At the DFT (r2SCAN) level, Al3CoHf3Ge2 (space group #189) shows a μ_0M_s of 0.11 T and a spin polarization at EF of -5 %.
At the DFT (r2SCAN) level, Pt3PdY2Ge4 (space group #115) shows a C11 of 187 GPa, a C12 of 98.8 GPa, a C13 of 133 GPa, a C33 of 183 GPa, a C44 of 43.9 GPa and a C66 of 19.7 GPa.
At the r2SCAN+U level, AlMnF5 (space group #63) shows a ratio of bulk modulus to shear modulus of 2.31, a longitudinal sound velocity of 6.59 km/s, a transverse speed of sound of 3.45 km/s, a Debye-averaged speed of sound of 3.86 km/s, a T_Debye of 501 K and a κL,min of 1.4 W/m-K.
At the DFT (r2SCAN) level, Al3Ag4Sr2 (space group #69) shows a strontium 4d density of states at the Fermi energy per eV per strontium atom of 0.63, a silver 4d density of states at the Fermi energy per eV per silver atom of 0.048 and an aluminum 3p density of states at the Fermi energy per eV per aluminum atom of 0.45.
At the DFT (r2SCAN) level, V3Ru4Zn (space group Pmmm) shows a bulk modulus B of 250 GPa.
At the DFT (r2SCAN) level, Zn2Ni3Ca (space group #191) shows a bulk modulus B of 114 GPa.
At the r2SCAN+rVV10 level, Bi4AuNi (space group #15) shows a Re εr at 633 nm wavelength of -5.5 and an imaginary dielectric function ε2(633 nm) of 28.
At the DFT (r2SCAN) level, WTi3 (space group #63) shows an EFG tensor eigenvalue Vzz for W of -3.01 ×10²¹ V/m² and a tungsten electric field gradient (EFG) asymmetry parameter of 0.29.
At the r2SCAN+U level, Ir2FeSr6O12 (space group #12) shows a DOS(EF) of 0.072 per eV per atom.
At the DFT (r2SCAN) level, Ir4Ca2GeAs3 (space group #115) shows a C11 of 204 GPa, a C12 of 117 GPa, a C13 of 123 GPa, a C33 of 245 GPa, a C44 of 53.9 GPa and a C66 of 56.9 GPa.
According to hybrid DFT (HSE06), Ga2Bi5O12 (space group #12) has a size of the largest magnetic moment inside any oxygen atomic sphere of 0.11 μB.
According to DFT (r2SCAN), KMg6P7O24 (space group #11) has a computed electronic band gap of 6.18 eV.
According to DFT (r2SCAN), CoHfBN (space group #129) has a formation energy of -1.03 eV atom⁻¹.
At the DFT (r2SCAN) level, InCu3Pd4 (space group #139) shows an unscreened Drude plasma frequency ħω_p of 5.56 eV, a lowest principal unscreened plasma frequency of 5.28 eV, a quasi-static Q_LSPR (−ε1/ε2) at 633 nm of 0.46, a solar absorptance of an opaque sample of 35 %, a T_vis of a 10 nm film of 27 % and a hyperbolic spectral bandwidth Δ(ħω) of 0.00 eV.
At the r2SCAN+rVV10 level, LaAgTe2 (space group P21/c) shows a formation energy of -1.14 eV atom⁻¹.
According to DFT (r2SCAN), C11b Ni2Ta has a R(450 nm) of 58 %, a R(550 nm) of 51 %, a R(633 nm) of 51 % and a R(650 nm) of 50 %.
According to DFT (r2SCAN), MnNiPd2 (space group P4/mmm) has an on-site magnetic moment m_Mn of 4.02 μB, an on-site magnetic moment m_Ni of 0.83 μB and an on-site magnetic moment m_Pd of 0.31 μB.
At the r2SCAN+U level, CrCd2LiF8 (space group #65) shows an EFG tensor eigenvalue Vzz for Cr of -1.09 ×10²¹ V/m², a chromium electric field gradient (EFG) asymmetry parameter of 0.32, a magnitude of the Cr quadrupole coupling constant of 3.97 MHz and a highest pure quadrupole resonance frequency of chromium of 2.02 MHz.
According to DFT (r2SCAN), Pt2Pb4Sb2O13 (space group #44) has an avg. Bader vol. (Pb) of 20.7 Å^3, an avg. Bader vol. (Pt) of 12.8 Å^3, an avg. Bader vol. (Sb) of 9.1 Å^3 and an avg. Bader vol. (O) of 12.4 Å^3.
According to r2SCAN+rVV10, Rb2RuBr2Cl4 (space group I4/mmm) has a formation energy of -1.44 eV atom⁻¹.
At the DFT (r2SCAN) level, Al2AgY (space group #166) shows a formation energy of -0.46 eV atom⁻¹.
According to DFT (r2SCAN), Ag2Y2Si3 (space group #63) has a wavelength of the reflectance dip of 400 nm and a dip reflectivity R_dip of 46 %.
At the r2SCAN shifted to the HSE06 gap level, PuRb2Si3O9 (space group #176) shows a refractive index perpendicular to the c axis at 589 nm of 1.62 and a c-axis refractive index at 589 nm of 1.67.
According to DFT (r2SCAN), Ga2Ag10Ca (space group #69) has a DOS(EF) of 0.29 per eV per atom.